Hf(OtBu)4 adsorbed on hydroxylated monoclinic ZrO2(-111), with 4.5 bridging OH per nm², 0.56 intact molecules per nm² / rev-vdW-DF2//r2SCAN+rVV10 (remark: not checked against measurements; a bond of the surface opens) / E_ads (negative for stable adsorption) -2.09 eV
Mo(CO)6 adsorbed on α-cristobalite SiO2(101) with 2.4 × 10¹⁴ OSiMe3 and 2.4 × 10¹⁴ OH per cm², 0.61 intact molecules per nm² / RPBE-D3//r2SCAN+rVV10 (remark: not checked against measurements; one of several forms of this termination) / E_ads (negative for stable adsorption) -0.51 eV
BH3 on F-precovered Ru(0001) (11.8 F/nm²), surface cell area 1.02 nm² / rev-vdW-DF2 (remark: this method missed its lab check on clean surfaces) / adsorption energy (negative values indicate binding) -1.40 eV / ΔΔE_ads vs. clean surface (positive = weaker binding) 1.60 eV
NbCl5 adsorbed on the clean α-Al2O3(0001) surface, 0.73 intact molecules per nm² / rev-vdW-DF2//r2SCAN+rVV10 (remark: not checked against measurements; at best metastable, as a reacted form is lower in r2SCAN+rVV10) / E_ads (negative for stable adsorption) -2.72 eV